DFT results

According to r2SCAN, orthorhombic YMnSb3 (Pbcm) has an unsigned on-site spin magnetic moment (Mn, w/ SOC) of 3.58 Bohr magnetons and a net μ_spin (SOC) of 3.12 μB per formula unit.
At the r2SCAN+rVV10 level, Rb3Bi2UTe6 (C2/m) shows an unsigned on-site spin magnetic moment (U, w/ SOC) of 2.64 Bohr magnetons.
According to r2SCAN+U+rVV10, monoclinic KNaMnI4 (P2_1/m) has an unsigned on-site spin magnetic moment (Mn, w/ SOC) of 4.48 Bohr magnetons.
At the r2SCAN+rVV10 level, monoclinic HgRuBr6 (C2/m) shows an unsigned on-site spin magnetic moment (Ru, w/ SOC) of 1.26 Bohr magnetons.
At the r2SCAN+U level, K2NiPuO6 (I4/mmm) shows an unsigned on-site spin magnetic moment (Ni, w/ SOC) of 1.17 Bohr magnetons, an unsigned on-site spin magnetic moment (Pu, w/ SOC) of 1.20 Bohr magnetons and a net μ_spin (SOC) of 2.01 μB per formula unit.
At the r2SCAN level, tetragonal Rh2CrSn (P4/mmm) shows an unsigned on-site spin magnetic moment (Cr, w/ SOC) of 3.38 Bohr magnetons.
At the r2SCAN+U level, tetragonal Sr2MnPaO6 (I4/mmm) shows an unsigned on-site spin magnetic moment (Mn, w/ SOC) of 3.31 Bohr magnetons.
At the r2SCAN+U level, tetragonal Fr2NiF5 (P4/mmm) shows an unsigned on-site spin magnetic moment (Ni, w/ SOC) of 0.91 Bohr magnetons.
At the r2SCAN level, tetragonal Ba2Mn3Bi2O2 (I4/mmm) shows an unsigned on-site spin magnetic moment (Mn, w/ SOC) of 4.17 Bohr magnetons.
According to r2SCAN, hexagonal LaHfAu2Ga2 (P-6m2) has an unsigned on-site spin magnetic moment (La, w/ SOC) of 0.17 Bohr magnetons and a net μ_spin (SOC) of 0.70 μB per formula unit.
According to r2SCAN+rVV10, monoclinic Sr2PaCl8 (C2/m) has an unsigned on-site spin magnetic moment (Pa, w/ SOC) of 0.84 Bohr magnetons and a net μ_spin (SOC) of 0.93 μB per formula unit.
According to r2SCAN, monoclinic Y2IrO6 (P2_1/c) has an unsigned on-site spin magnetic moment (Ir, w/ SOC) of 1.06 Bohr magnetons and an unsigned on-site spin magnetic moment (O, w/ SOC) of 0.16 Bohr magnetons.